a-InGaZnO (In:Ga:Zn = 1:1:2), In atom (bonded to 5 O; 2.96 Å from the defect) at an O vacancy holding one H (charge -1; as H on metal; the missing O was bonded to 2 Ga and 1 Zn; nearest metals In at 1.8 Å, Zn at 2.1 Å, Ga at 2.7 Å, In at 3.0 Å and Ga at 3.1 Å) by r2SCAN meta-GGA (remark: such values missed their lab check, which had only other elements; a learned potential made the glass; it may ionize in a larger cell; metals trap two of the electrons, and in HSE06 such forms are almost never as stable as charge +1; the sign means little, as η is near 1) => ¹¹⁵In C_Q -234 MHz, quadrupolar asymmetry parameter η_Q 0.91
1H-AlCaSi (No. 187), at the r2SCAN equilibrium geometry by LAK => a-axis ρ₀λ figure of merit in the constant-mean-free-path approximation 17.0 ×10⁻¹⁶ Ω m², ρλ along the c axis at constant λ 27.1 ×10⁻¹⁶ Ω m², ρλ product (constant mean free path, from the direction-averaged conductivity) 19.4 ×10⁻¹⁶ Ω m²
otherwise H-saturated 4H-SiC(0001), reaction SiH2(g) → SiH2* (addition to dangling bonds; one Si atom bonds to the bare site) at a bare Si atom, neighbouring Si site occupied by H, cell area 0.98 nm² by RPBE//r2SCAN+rVV10 (remark: not checked against measurements; a structure isn't fully relaxed) => reaction energy relative to the separated reactants -2.09 eV
cobalt metal (No. 194), cleavage fracture on a (0001) plane decorated with Zr_Co substitutional defects, Γ_Zr = 4.78 nm⁻² (1 per 4 primitive 2D cells), cell charge q = 0, cleaved between atomic planes spaced by 1.98 Å by DFT (PBEsol) => largest site magnetic moment with the two halves pulled rigidly apart by 2.2 Å 1.81 μB, maximum local magnetic moment at large rigid separation 1.81 μB
Si(001) with an overlayer of SiO2 (model 3), Si atom (bonded to 3 Si at 2.35 to 2.49 Å; 2.0 Å from the defect's centre; 7.8 Å into the Si from the interface) at a Si vacancy (charge 0; 8.8 Å into the Si from the interface) in a stack by HSE06 ΔSCF (remark: atoms' shifts narrowly missed their lab check; one small model of the interface; the frozen core made Si's shifts 12% too large in test molecules; not converged with the cell's size) => Si 2p BE shift vs. the same atom without the defect 0.07 eV
surface reaction CH2CH(ads) → CH2C(ads) + H(ads) on C49-TiSi2(021) with Si termination (lattice parameters a < c < b) by rev-vdW-DF2 (remark: not checked against measurements) => ΔE of reaction with adsorbates at infinite separation 0.24 eV
anatase-phase TiO2 in which tellurium replaces 1 of the titanium atoms in 8 formula units, stress-free, space group Cm by DD-PBE0 on r2SCAN+rVV10 geometries (remark: not checked against measurements) => computed E_gap 1.98 eV
Si0.5Ge0.5(100), with OH on each dimer's Si and H on its Ge, on alternate sides of the row, after replacing 1.6 OH per nm² by Cl, removal of one surface atom as SiCl(g), 1.23 nm² cell by HSE06//r2SCAN+rVV10 (remark: not checked against measurements; an upper bound; one random arrangement of the alloy) => removal energy of the most easily removed site found, with surface species providing any ligands 5.93 eV